## Li₂FeInO₄ [Pm, #6], transition: Néel
r²SCAN fit to orders results
Weiss constant from a fit to ordered spin states: -730 K
magnon band width W_mag (fit to spin configurations): 70 meV
spin-wave velocity (total-energy mapping): 34.8 km/s